Calculated properties

| crystal | symmetry | system | functional | remark | result |
|---|---|---|---|---|---|
| Cl8TiZr | P2 | under biaxial strain of +1.5% in the (001) plane, other dimensions fixed | PBE+D3(BJ) | doubtful | hole mass (harmonic mean over directions) 2.132 m_e |
| GaIn2O6Sc | R3 | - | PBE | doubtful | hole mass (harmonic mean over directions) 1.650 m_e |
| Cd4S2SeTe | Cm | -3% biaxial strain in the (001) plane | MS2 | doubtful | hole mass (harmonic mean over directions) 0.308 m_e |
| AlB3N4 | Imm2 | pressure: 1 GPa | GFN1-xTB (tight binding) | doubtful: it relaxed to a cell whose proportions differ from the given one's by over 8% | hole mass (harmonic mean over directions) 1.343 m_e |
| alpha-quartz O2Si | - | [0001] axis strained by +3%, remaining dimensions unchanged | PW91 | doubtful | hole mass (harmonic mean over directions) 3.443 m_e |
| Sc2InN3 | P-3m1 | +2% biaxial strain in the (10-10) plane | PBEsol | - | hole mass (harmonic mean over directions) 0.419 m_e; energy relative to the unstrained cell 11.86 meV/atom; mean in-plane stress, positive in tension 7.873 GPa |
| perovskite F3MnTl | - | - | TPSS | doubtful | hole mass (harmonic mean over directions) 3.192 m_e |
| rock salt SrTe | - | biaxially strained by +1.5% in the (001) plane | WC | - | hole mass (harmonic mean over directions) 0.336 m_e |
| Ga2InO6Sc | R3 | biaxially strained by +1.5% in the (0001) plane | r2SCAN | doubtful | hole mass (harmonic mean over directions) 2.336 m_e |
| AlAs4Ga3 | Pmm2 | lattice parameters set to Ga3AlP4 values | PBEsol | - | hole mass (harmonic mean over directions) 0.177 m_e |
| MoTe4W | - | 2D slab | PBE | - | hole mass (harmonic mean over directions) 0.518 m_e |
| O9Pb3Ti2Zr | Pmm2 | - | PBEsol | doubtful | hole mass (harmonic mean over directions) 0.502 m_e |